gaseous Cr2(C11H19N2)4 (C11H19N2 has SMILES CC(C)(C)c1cc(C(C)(C)C)[n-]n1), from the crystal with space group P2/c, 4 formula units per primitive cell by r²SCAN on an unrelaxed geometry taken from a crystal (remark: the crystal's bond lengths may be wrong, to judge by measurements) -> energy of the S = 4 state relative to the broken-symmetry S = 0 state 60 kJ/mol, energy of the S = 3 state relative to the broken-symmetry S = 0 state 87 kJ/mol, energy of the broken-symmetry S = 1 state relative to the broken-symmetry S = 0 state 120.0 kJ/mol, energy of the S = 2 state relative to the broken-symmetry S = 0 state 148 kJ/mol, energy of the S = 5 state relative to the broken-symmetry S = 0 state 485 kJ/mol, energy of the S = 0 state relative to the broken-symmetry S = 0 state 535 kJ/mol